Calculated properties

Task: estimate the r²SCAN and r²SCAN+rVV10 result for CaSn2Te3 (Immm).
Answer: electronic permittivity 21.2, refractive index 4.60, birefringence 1.346, reflectance below the gap 0.413, electronic polarisability 40.0 Å³ per formula unit and highest polar longitudinal frequency 189 cm-1

Task: estimate the HSE06 result for Cs5Nb2S4Cl9 (Immm).
Answer: electronic permittivity 3.16, refractive index 1.78, birefringence 0.088, reflectance below the gap 0.078 and electronic polarisability 60.1 Å³ per formula unit

Task: estimate the HSE06 result for MgV4O9 (P4/n).
Answer: electronic permittivity 3.84, refractive index 1.96, birefringence 0.032, reflectance below the gap 0.105 and electronic polarisability 18.7 Å³ per formula unit

Task: estimate the HSE06 result for Mn4Nb2O9 (P-3c1).
Answer: electronic permittivity 4.62, refractive index 2.15, birefringence 0.076, reflectance below the gap 0.133 and electronic polarisability 22.9 Å³ per formula unit

Q: What does r²SCAN+rVV10 and HSE06 give for K6CoSe4 (P63mc)?
A: The electronic permittivity is 3.59, the ionic permittivity is 2.95, the refractive index is 1.89, the birefringence is 0.022, the reflectance below the gap is 0.095 and the electronic polarisability is 38.2 Å³ per formula unit.

Q: What does r2SCAN give for Sr3Co(CN)3 (P63/m)?
A: The electronic permittivity is 5.50, the ionic permittivity is 6.44, the refractive index is 2.35, the birefringence is 0.209, the reflectance below the gap is 0.162 and the electronic polarisability is 25.2 Å³ per formula unit.

Q: What does r2SCAN give for BaSr2In2O6 (I4mm) (remark: has imaginary modes)?
A: The electronic permittivity is 4.03, the refractive index is 2.01, the birefringence is 0.069, the reflectance below the gap is 0.112, the electronic polarisability is 21.3 Å³ per formula unit and the highest polar longitudinal frequency is 660 cm-1.

Task: estimate the r2SCAN result for Cs4Zn3F10 (Cmce).
Answer: electronic permittivity 2.34, ionic permittivity 5.95, refractive index 1.53, birefringence 0.003, reflectance below the gap 0.044 and electronic polarisability 22.8 Å³ per formula unit

Q: What does HSE06 give for K4Re2OCl10 (I4/mmm)?
A: The electronic permittivity is 3.18, the refractive index is 1.78, the birefringence is 0.182, the reflectance below the gap is 0.079 and the electronic polarisability is 42.8 Å³ per formula unit.

Q: What does r²SCAN+U and HSE06 give for Li2CoCl4 (P2/m)?
A: The electronic permittivity is 3.01, the ionic permittivity is 5.39, the refractive index is 1.73, the birefringence is 0.081, the reflectance below the gap is 0.072 and the electronic polarisability is 12.8 Å³ per formula unit.

Q: What does r²SCAN+U and HSE06 give for NiInGaF6 (P312)?
A: The electronic permittivity is 2.49, the ionic permittivity is 9.23, the refractive index is 1.58, the birefringence is 0.001, the reflectance below the gap is 0.050 and the electronic polarisability is 11.2 Å³ per formula unit.

Q: What does HSE06 give for Mg3Ni5O8 (R-3m)?
A: The electronic permittivity is 4.11, the refractive index is 2.03, the birefringence is 0.015, the reflectance below the gap is 0.115 and the electronic polarisability is 17.9 Å³ per formula unit.

Task: estimate the r²SCAN and PBEsol+U result for Zn4MnSe5 (Cm).
Answer: electronic permittivity 7.13, ionic permittivity 2.98, refractive index 2.67, birefringence 0.005, reflectance below the gap 0.207 and electronic polarisability 37.2 Å³ per formula unit

Q: What does HSE06 give for CdGa4P4S (R3m)?
A: The electronic permittivity is 8.17, the refractive index is 2.86, the birefringence is 0.008, the reflectance below the gap is 0.232 and the electronic polarisability is 35.5 Å³ per formula unit.

Task: estimate the PBEsol+U result for BaAg6F12 (R-3m) (remark: has imaginary modes).
Answer: electronic permittivity 11.6, refractive index 3.40, birefringence 2.561, reflectance below the gap 0.298, electronic polarisability 51.3 Å³ per formula unit and highest polar longitudinal frequency 448 cm-1

Task: estimate the HSE06 result for Mn3Rh2Se8 (C2/m).
Answer: electronic permittivity 16.4, refractive index 4.05, birefringence 1.607, reflectance below the gap 0.364 and electronic polarisability 56.5 Å³ per formula unit

Task: estimate the r2SCAN result for Ca3SbBO3 (P63/mmc).
Answer: electronic permittivity 4.99, ionic permittivity 7.53, refractive index 2.23, birefringence 0.110, reflectance below the gap 0.146 and electronic polarisability 19.9 Å³ per formula unit

Q: What does HSE06 give for (VO)2P2O7 (Pbcn)?
A: The electronic permittivity is 3.38, the refractive index is 1.84, the birefringence is 0.128, the reflectance below the gap is 0.087 and the electronic polarisability is 15.7 Å³ per formula unit.

Q: What does HSE06 give for Ba2LaCu2TaO8 (P4/mmm)?
A: The electronic permittivity is 4.78, the refractive index is 2.19, the birefringence is 0.166, the reflectance below the gap is 0.138 and the electronic polarisability is 25.3 Å³ per formula unit.

Q: What does HSE06 give for SrCaAg2As2 (P-3m1)?
A: The electronic permittivity is 12.7, the refractive index is 3.57, the birefringence is 0.761, the reflectance below the gap is 0.316 and the electronic polarisability is 26.9 Å³ per formula unit.

Task: estimate the HSE06 result for La2SiO4(CN2) (P-1).
Answer: electronic permittivity 3.59, refractive index 1.89, birefringence 0.250, reflectance below the gap 0.095 and electronic polarisability 15.6 Å³ per formula unit

Task: estimate the r2SCAN result for BiInF6 (R-3).
Answer: electronic permittivity 2.49, ionic permittivity 5.87, refractive index 1.58, birefringence 0.031, reflectance below the gap 0.050 and electronic polarisability 10.7 Å³ per formula unit

Q: What does r2SCAN give for Ca5Ta4O15 (P-3c1)?
A: The electronic permittivity is 4.27, the ionic permittivity is 29.6, the refractive index is 2.07, the birefringence is 0.115, the reflectance below the gap is 0.121 and the electronic polarisability is 37.1 Å³ per formula unit.

Q: What does r²SCAN+U and HSE06 give for MgMnTeO6 (P312)?
A: The electronic permittivity is 4.28, the ionic permittivity is 6.84, the refractive index is 2.07, the birefringence is 0.395, the reflectance below the gap is 0.121 and the electronic polarisability is 12.1 Å³ per formula unit.

Task: estimate the r²SCAN+U and HSE06 result for Mn(SeO3)2 (P21/c).
Answer: electronic permittivity 4.31, ionic permittivity 5.41, refractive index 2.08, birefringence 0.221, reflectance below the gap 0.123 and electronic polarisability 15.8 Å³ per formula unit

Q: What does HSE06 give for Tm2Cu(SO4)2(TeO3)2 (P-1)?
A: The electronic permittivity is 3.32, the refractive index is 1.82, the birefringence is 0.117, the reflectance below the gap is 0.085 and the electronic polarisability is 28.4 Å³ per formula unit.

Q: What does r2SCAN give for Ca2AlSbO6 (P21/c)?
A: The electronic permittivity is 3.63, the ionic permittivity is 11.0, the refractive index is 1.90, the birefringence is 0.011, the reflectance below the gap is 0.097 and the electronic polarisability is 12.3 Å³ per formula unit.

Measurements on Al4CO4 (orthorhombic) find a refractive index of 2.01 (at 589 nm, greatest principal value).
Task: estimate the r2SCAN result for Al4CO4 (Cmc21).
Answer: electronic permittivity 3.14, ionic permittivity 2.79, refractive index 1.77, birefringence 0.030, reflectance below the gap 0.078 and electronic polarisability 11.1 Å³ per formula unit

Measurements on TaSbO4 (stibiotantalite, Pna21) find a refractive index of 2.457 (at 589 nm, greatest principal value) and a size of the birefringence of 0.08 (single crystal, at 589 nm).
Q: What does r2SCAN give for TaSbO4 (Pnna) (remark: has imaginary modes)?
A: The electronic permittivity is 5.28, the refractive index is 2.30, the birefringence is 0.109, the reflectance below the gap is 0.155, the electronic polarisability is 11.5 Å³ per formula unit and the highest polar longitudinal frequency is 799 cm-1.

Q: What does HSE06 give for Ca2MnCrN4 (Pmmn)?
A: The electronic permittivity is 7.98, the refractive index is 2.82, the birefringence is 0.480, the reflectance below the gap is 0.228 and the electronic polarisability is 17.7 Å³ per formula unit.

Task: estimate the r²SCAN+U+rVV10 and HSE06 result for CrH2P3O10·2H2O (P2/c).
Answer: electronic permittivity 2.49, ionic permittivity 3.13, refractive index 1.58, birefringence 0.055, reflectance below the gap 0.050 and electronic polarisability 17.8 Å³ per formula unit

Task: estimate the r2SCAN result for Sr3MgSb2O9 (P-3m1) (remark: has imaginary modes).
Answer: electronic permittivity 3.71, refractive index 1.93, birefringence 0.008, reflectance below the gap 0.100, electronic polarisability 21.6 Å³ per formula unit and highest polar longitudinal frequency 807 cm-1